Si²⁺ → O → Si²⁺ hop of P in Si(110)/SiO2 interface model A (across 24, Si–O–Si = 146°) by PET-MAD (a learned potential) -> E_form vs. the atom in crystalline Si 3.85 eV
Te migration along As–Si⁴⁺–CH2 (As and CH2 each substituting for O) in amorphous SiO2 (model E, around site 31, Si–O–Si angles 120° and 120°) by r²SCAN (VASP, relaxed, repeats: 2x1x1, spin orbit: False) -> E_form vs. the atom in crystalline Si -1.73 eV
Te hopping along Ge(for Si⁰)-Si³⁺-O at a Si(001)/SiO2 interface, model A (entry 25: Si-Si 2.34 Å, Si-O-Si 140°) at -1.5% strain by HSE -> energy after the jump minus energy before 0.280 eV
elementary Li diffusion step along the O–Si⁴⁺–O linkage around site no. 22 at the model B Si(001)–SiO2 interface (θ(Si–O–Si) = 150° and 152°, charge +1) by HSE -> E_f (relative to the atom in c-Si and the same-charge host) -2.01 eV, energy after the jump minus energy before -0.570 eV, activation energy for migration 0.14 eV
As for Si in plane 1 (site 1, with 4 Si as neighbours) at a contact of amorphous Pt0.50Si0.50 on Si, sample 1 by HSE06 (VASP, unrelaxed, k points: 4) -> bulk-to-site segregation energy -0.98 eV, change in n-type Schottky barrier height -0.399 eV
As substituting for Ge in plane 5 (site 3, 2 Ge and 2 Si neighbors) at the a-Ti0.50(Si,Ge)0.50/Si0.5Ge0.5 interface, sample 22 by r²SCAN (VASP, relaxed) -> bulk-to-site segregation energy -0.29 eV, change in n-type Schottky barrier height -0.816 eV, V_doped − V_undoped 1.71 Å^3
insertion reaction Al(CH3) + ClH2Si–Cl → ClH2Si–Al(CH3)–Cl by CCSD(T) at the basis limit -> binding energy of the pre-reaction complex 8.25 kJ mol⁻¹, barrier to insertion 26.29 kJ mol⁻¹, ΔE of reaction -180.31 kJ mol⁻¹
Si jump around site 16 (Si-O-Si bond angles of 140° and 162°) along O-Si⁴⁺-O in Si(001)/SiO2 interface model A by HSE06 (VASP, on relaxed structures) -> energy after the jump minus energy before 1.14 eV
S_Si impurity at film site 1 in wide sample 4 of the Si/a-Ti0.50Si0.50 interface (local coordination 2 Ti + 4 Si) by a tunnelling model on HSE06+SOC -> log10 of the specific contact resistivity in Ω·cm² -9.18
As substituting for Si in atomic layer 1 of the interface between amorphous Y0.33Si0.67 and Si (site 3, coordinated by 1 Y and 4 Si, sample 3) by HSE06+SOC -> bulk-to-site segregation energy -1.03 eV, change in n-type Schottky barrier height -0.126 eV
S for Si in plane 4 (site 3, with 2 Ge and 2 Si as neighbours) at a contact of amorphous Ti0.50(Si,Ge)0.50 on Si0.5Ge0.5, wide sample 3 by HSE06 (VASP, unrelaxed) -> bulk-to-site segregation energy -1.03 eV, change in n-type Schottky barrier height -0.584 eV
second structural variant of the Σ9(114) Mo boundary by LDA (CP2K, unrelaxed, basis: double-ζ polarised, mesh ang: 24, reach ang: 12, transmission mesh ang: 130) -> RA product 1.006 fΩ m²
O/Ru/Pd/Ru(0001) at -1% strain by the mean of r²SCAN and BEEF-vdW -> adsorption energy of oxygen at a coverage of 1/4 ML -3.01 eV, ν_⊥(O) at 1/4 ML 491 1/cm, energy to exchange the top two layers with adsorbed oxygen 0.15 eV per atom
O2 with 1/2 ML coadsorbed O on a single-layer Pd film on Pt(111) by r²SCAN (our DFT code, free layers: 2, k points: 12, layers: 4) -> O2 dissociation barrier height 1.47 eV, adsorption energy of dissociatively adsorbed O2 0.29 eV, φ of the starting surface before O2 is added 6.26 eV
oxygen on Ti(0001) at +1% strain by BEEF-vdW (VASP) -> adsorption energy of oxygen at a coverage of 1/4 ML -5.78 eV, change in work function at a coverage of 1/4 monolayer -0.04 eV
As migration along Si²⁺–O–Si⁴⁺ at a rough Si(001)/SiO2 interface (across 15, Si–O–Si bond angle 142°) by HSE06 (CP2K, on relaxed structures) -> E_form vs. the atom in crystalline Si 1.52 eV